{"formula": "RbSbS2", "sg": "P-1", "case": "holes", "xc": "HSE06+SOC", "highest power factor over relaxation time (300 K) [×10¹⁰ W/(m K² s)]": 7.6, "highest power factor over relaxation time (600 K) [×10¹⁰ W/(m K² s)]": 10, "highest power factor over relaxation time (900 K) [×10¹⁰ W/(m K² s)]": 13}
{"formula": "SrGa2(P2O7)2", "sg": "P-1", "case": "electrons", "xc": "r2SCAN+SOC", "highest power factor over relaxation time (300 K) [×10¹⁰ W/(m K² s)]": 2.9, "highest power factor over relaxation time (600 K) [×10¹⁰ W/(m K² s)]": 8.1, "highest power factor over relaxation time (900 K) [×10¹⁰ W/(m K² s)]": 14}
{"formula": "Cu₂In₂SeS₃", "sg": "#5", "case": "electrons as charge carriers", "xc": "r2SCAN+SOC", "remark": "The undoped crystal's own electrons and holes change the coefficient by 10 μV/K or more up to 10¹⁸ per cm³ at 600 K and up to 10¹⁹ at 900 K, and the second set's often at heavier doping and lower temperature too. Those values hang on the gap, and on giving electrons and holes the same relaxation time. r2SCAN usually makes a gap too narrow. HSE06 gives these bands a gap of 1.09 eV", "highest power factor over relaxation time (with a coefficient of at least 100 microvolt per K, 900 K) [×10¹⁰ W/(m K² s)]": 5.4}
{"formula": "alpha-zirconium diiodide", "case": "hole transport", "xc": "r2SCAN+SOC", "remark": "The undoped crystal's own electrons and holes change the coefficient by 10 μV/K or more up to 10¹⁸ per cm³ at 300 K, up to 10²⁰ at 600 K and up to 10²⁰ at 900 K, and the second set's often at heavier doping and lower temperature too. Those values, of which some even have their sign reversed, hang on the gap, and on giving electrons and holes the same relaxation time. r2SCAN usually makes a gap too narrow. HSE06 gives these bands a gap of 0.64 eV", "highest power factor over relaxation time (300 K) [×10¹⁰ W/(m K² s)]": 6.4, "highest power factor over relaxation time (600 K) [×10¹⁰ W/(m K² s)]": 13, "highest power factor over relaxation time (900 K) [×10¹⁰ W/(m K² s)]": 23}
{"formula": "lanthanum calcium oxyborate", "sg": "#8", "case": "electrons as charge carriers", "xc": "r2SCAN+SOC", "highest power factor over relaxation time (300 K) [×10¹⁰ W/(m K² s)]": 7.6, "highest power factor over relaxation time (600 K) [×10¹⁰ W/(m K² s)]": 14, "highest power factor over relaxation time (900 K) [×10¹⁰ W/(m K² s)]": 17}
{"formula": "Zn3InGaO6", "sg": "R3m", "case": "electrons", "xc": "HSE06+SOC", "highest power factor over relaxation time (300 K) [×10¹⁰ W/(m K² s)]": 2.1, "highest power factor over relaxation time (600 K) [×10¹⁰ W/(m K² s)]": 5.7, "highest power factor over relaxation time (900 K) [×10¹⁰ W/(m K² s)]": 10}
{"formula": "Ag₂SiSe₃", "sg": "#9", "case": "electrons as charge carriers", "xc": "r2SCAN+SOC", "highest power factor over relaxation time (300 K) [×10¹⁰ W/(m K² s)]": 2.0, "highest power factor over relaxation time (600 K) [×10¹⁰ W/(m K² s)]": 5.3, "highest power factor over relaxation time (900 K) [×10¹⁰ W/(m K² s)]": 11}
{"formula": "YAg3S3", "sg": "R-3", "case": "electrons", "xc": "r2SCAN+SOC", "highest power factor over relaxation time (with a coefficient of at least 100 microvolt per K, 300 K) [×10¹⁰ W/(m K² s)]": 2.9}
{"formula": "Zn₃Se₂S", "sg": "#9", "case": "hole transport", "xc": "r2SCAN+SOC", "highest power factor over relaxation time (with a coefficient of at least 100 microvolt per K, 300 K) [×10¹⁰ W/(m K² s)]": 7.9}
{"formula": "HgGa₄As₄Se", "sg": "#160", "case": "electrons as charge carriers", "xc": "HSE06+SOC", "highest power factor over relaxation time (with a coefficient of at least 100 microvolt per K, 600 K) [×10¹⁰ W/(m K² s)]": 2.5}
{"formula": "Li₃PrSb₂", "sg": "#164", "case": "hole transport", "xc": "r2SCAN+SOC", "remark": "The undoped crystal's own electrons and holes change the coefficient by 10 μV/K or more up to 10¹⁹ per cm³ at 300 K, up to 10²⁰ at 600 K and up to 10²⁰ at 900 K, and the second set's often at heavier doping and lower temperature too. Those values, of which some even have their sign reversed, hang on the overlap, and on giving electrons and holes the same relaxation time. r2SCAN can close a real gap. In the DFT code and without spin-orbit coupling, HSE06 gives these bands a gap of 0.07 eV", "highest power factor over relaxation time (300 K) [×10¹⁰ W/(m K² s)]": 3.1, "highest power factor over relaxation time (600 K) [×10¹⁰ W/(m K² s)]": 12, "highest power factor over relaxation time (900 K) [×10¹⁰ W/(m K² s)]": 28}
{"formula": "Sn2O3", "sg": "C2/m", "case": "electrons", "xc": "r2SCAN+SOC", "highest power factor over relaxation time (300 K) [×10¹⁰ W/(m K² s)]": 7.6, "highest power factor over relaxation time (600 K) [×10¹⁰ W/(m K² s)]": 22, "highest power factor over relaxation time (900 K) [×10¹⁰ W/(m K² s)]": 39}
{"formula": "strontium yttrium oxide", "sg": "#227", "case": "hole transport", "xc": "r2SCAN+SOC", "highest power factor over relaxation time (300 K) [×10¹⁰ W/(m K² s)]": 35, "highest power factor over relaxation time (600 K) [×10¹⁰ W/(m K² s)]": 49, "highest power factor over relaxation time (900 K) [×10¹⁰ W/(m K² s)]": 50}
{"formula": "SrZnO2", "sg": "Pna21", "case": "holes", "xc": "HSE06+SOC", "remark": "The holes are so heavy that they may hop rather than move in bands, which the calculation assumes", "highest power factor over relaxation time (300 K) [×10¹⁰ W/(m K² s)]": 12, "highest power factor over relaxation time (600 K) [×10¹⁰ W/(m K² s)]": 18, "highest power factor over relaxation time (900 K) [×10¹⁰ W/(m K² s)]": 18}
{"formula": "Sr₅Bi₂OS", "sg": "#123", "case": "hole transport", "xc": "r2SCAN+SOC", "remark": "The undoped crystal's own electrons and holes change the coefficient by 10 μV/K or more up to 10¹⁸ per cm³ at 900 K, and the second set's often at heavier doping and lower temperature too. Those values hang on the gap, and on giving electrons and holes the same relaxation time. r2SCAN usually makes a gap too narrow. HSE06 gives these bands a gap of 0.90 eV", "highest power factor over relaxation time (300 K) [×10¹⁰ W/(m K² s)]": 3.3, "highest power factor over relaxation time (600 K) [×10¹⁰ W/(m K² s)]": 7.2, "highest power factor over relaxation time (900 K) [×10¹⁰ W/(m K² s)]": 11}
{"formula": "BYF", "sg": "#12", "case": "electrons as charge carriers", "xc": "r2SCAN+SOC", "highest power factor over relaxation time (with a coefficient of at least 100 microvolt per K, 300 K) [×10¹⁰ W/(m K² s)]": 7.4}